{"formula": "W2Co3Cu", "sg": "R-3m", "case": "on the lattice of Nb2Co3Cu", "xc": "HSEsol", "remark": "doubtful: the cells may be in different spin or electronic states, so their differences needn't come from the stated change", "electronic DOS in a window of about ±0.2 eV centered on the Fermi energy [states/eV per atom]": 0.387}
{"formula": "V6C3N", "sg": "R3", "case": "same cell size and shape as Ta6C3N", "xc": "PBEsol", "electronic DOS in a window of about ±0.2 eV centered on the Fermi energy [states/eV per atom]": 0.878}
{"formula": "Au5Sn", "sg": "R32", "case": "uniaxial ε_[0001] = +1.5%, ε⊥ = 0", "xc": "WC", "electronic DOS in a window of about ±0.2 eV centered on the Fermi energy [states/eV per atom]": 0.281}
{"formula": "ZrW2SSe5", "sg": "Cm", "xc": "rVV10", "remark": "doubtful", "electronic DOS in a window of about ±0.2 eV centered on the Fermi energy [states/eV per atom]": 0.296}
{"formula": "MgPdCuGe", "sg": "F-43m", "xc": "GAM", "electronic DOS in a window of about ±0.2 eV centered on the Fermi energy [states/eV per atom]": 0.275, "average Fermi velocity [10⁵ m/s]": 9.243, "polycrystalline shear modulus in the Voigt-Reuss-Hill approximation [GPa]": 41.42, "Young's modulus E in the Hill approximation [GPa]": 107.1, "single-crystal elastic constant C11 [GPa]": 107.4, "single-crystal elastic constant C12 [GPa]": 75.90}
{"formula": "Sc4AuAg3", "sg": "P4/mmm", "xc": "HSE06", "electronic DOS in a window of about ±0.2 eV centered on the Fermi energy [states/eV per atom]": 0.564}
{"formula": "Al8Si", "sg": "I4/mmm", "xc": "PBEsol", "electronic DOS in a window of about ±0.2 eV centered on the Fermi energy [states/eV per atom]": 0.404}
{"formula": "TiCu2Sn", "sg": "P4/mmm", "xc": "r2SCAN", "electronic DOS in a window of about ±0.2 eV centered on the Fermi energy [states/eV per atom]": 0.683, "average Fermi velocity [10⁵ m/s]": 3.490, "directionally averaged bare plasma frequency [eV]": 4.242, "ab-plane unscreened plasma frequency [eV]": 4.160, "c-axis Drude plasma frequency [eV]": 4.400, "direction-averaged ρλ [10⁻¹⁶ Ω m²]": 10.95}
{"formula": "Ti2CuGe", "sg": "P4/mmm", "case": "(001) biaxial strain, ε = +0.5%", "xc": "LDA (VWN)", "electronic DOS in a window of about ±0.2 eV centered on the Fermi energy [states/eV per atom]": 1.022, "average Fermi velocity [10⁵ m/s]": 2.520}
{"formula": "trigonal BaSi2", "sg": "P-3m1", "case": "+1.5% biaxial strain in the (10-10) plane, other dimensions held", "xc": "r2SCAN", "electronic DOS in a window of about ±0.2 eV centered on the Fermi energy [states/eV per atom]": 0.264, "average Fermi velocity [10⁵ m/s]": 5.554, "strain energy per atom [meV atom⁻¹]": 4.133, "⟨σ∥⟩ (tension positive) [GPa]": 1.775}
{"formula": "NiCu", "sg": "Pmma", "xc": "AM05", "electronic DOS in a window of about ±0.2 eV centered on the Fermi energy [states/eV per atom]": 1.288, "average Fermi velocity [10⁵ m/s]": 2.044}
{"formula": "V5Os", "sg": "Cmmm", "xc": "HSE06", "electronic DOS in a window of about ±0.2 eV centered on the Fermi energy [states/eV per atom]": 0.712}
{"formula": "Zr4GaO2S", "sg": "P-6m2", "case": "same cell size and shape as Zr4GaN2S", "xc": "revTPSS", "electronic DOS in a window of about ±0.2 eV centered on the Fermi energy [states/eV per atom]": 0.850}
{"formula": "RuPt", "sg": "P4/mmm", "xc": "PBEsol", "electronic DOS in a window of about ±0.2 eV centered on the Fermi energy [states/eV per atom]": 1.362, "average Fermi velocity [10⁵ m/s]": 4.962}
{"formula": "GeSn6C", "sg": "P3m1", "case": "+2.4% (0001) biaxial strain, out-of-plane dimension fixed", "xc": "r2SCAN", "electronic DOS in a window of about ±0.2 eV centered on the Fermi energy [states/eV per atom]": 0.294, "strain energy per atom [meV atom⁻¹]": 11.03, "⟨σ∥⟩ (tension positive) [GPa]": 2.464}
{"formula": "Cd2SnSiSb4", "sg": "I-42m", "xc": "PBEsol", "electronic DOS in a window of about ±0.2 eV centered on the Fermi energy [states/eV per atom]": 0.145, "polycrystalline shear modulus in the Voigt-Reuss-Hill approximation [GPa]": 18.05, "Young's modulus E in the Hill approximation [GPa]": 47.94, "single-crystal elastic constant C11 [GPa]": 62.34, "single-crystal elastic constant C12 [GPa]": 38.01, "single-crystal elastic constant C13 [GPa]": 38.31}
{"formula": "BaNiZnH6", "sg": "P-6m2", "xc": "PBEsol+SOC", "electronic DOS in a window of about ±0.2 eV centered on the Fermi energy [states/eV per atom]": 0.104}
{"formula": "SrLaCu2P2", "sg": "P-3m1", "case": "same cell size and shape as SrLaPt2P2", "xc": "rSCAN", "electronic DOS in a window of about ±0.2 eV centered on the Fermi energy [states/eV per atom]": 0.331}
{"formula": "TiAg2", "sg": "Cmcm", "case": "same cell size and shape as TiCu2", "xc": "HSE06", "electronic DOS in a window of about ±0.2 eV centered on the Fermi energy [states/eV per atom]": 0.172}
{"formula": "LaPdCuGa", "sg": "R3m", "xc": "PBEsol", "electronic DOS in a window of about ±0.2 eV centered on the Fermi energy [states/eV per atom]": 0.676, "average Fermi velocity [10⁵ m/s]": 4.335, "polycrystalline shear modulus in the Voigt-Reuss-Hill approximation [GPa]": 27.85, "Young's modulus E in the Hill approximation [GPa]": 75.14, "single-crystal elastic constant C11 [GPa]": 140.6, "single-crystal elastic constant C12 [GPa]": 66.28}
{"formula": "Y2Sb", "sg": "P4/nmm", "xc": "optB88-vdW", "electronic DOS in a window of about ±0.2 eV centered on the Fermi energy [states/eV per atom]": 0.802}
{"formula": "LaCa4Mg", "sg": "P4/mmm", "case": "same cell size and shape as SrCa4Mg", "xc": "PBEsol", "electronic DOS in a window of about ±0.2 eV centered on the Fermi energy [states/eV per atom]": 1.638, "directionally averaged bare plasma frequency [eV]": 2.706, "ab-plane unscreened plasma frequency [eV]": 3.099, "c-axis Drude plasma frequency [eV]": 1.660, "direction-averaged ρλ [10⁻¹⁶ Ω m²]": 20.69, "bulk resistivity × MFP, basal plane [10⁻¹⁶ Ω m²]": 16.70}
{"formula": "Sr2IrGe", "sg": "R3m", "case": "same cell size and shape as Sr2NiGe", "xc": "LAK", "electronic DOS in a window of about ±0.2 eV centered on the Fermi energy [states/eV per atom]": 0.770, "average Fermi velocity [10⁵ m/s]": 4.314}
{"formula": "Pd", "sg": "Fm-3m", "case": "-1.5% biaxial strain in the (111) plane", "xc": "r2SCAN", "electronic DOS in a window of about ±0.2 eV centered on the Fermi energy [states/eV per atom]": 2.049, "average Fermi velocity [10⁵ m/s]": 3.047, "directionally averaged bare plasma frequency [eV]": 7.550, "ab-plane unscreened plasma frequency [eV]": 7.796, "c-axis Drude plasma frequency [eV]": 7.033, "direction-averaged ρλ [10⁻¹⁶ Ω m²]": 4.336, "lab value": "unstrained Pd (Fm-3m): plasma energy = 6.5 eV (crystalline, Drude fit), plasma energy = 6.5 eV (crystalline, Drude range up to 0.16 eV, damping 0.16 eV, optical), plasma energy = 5.5 eV"}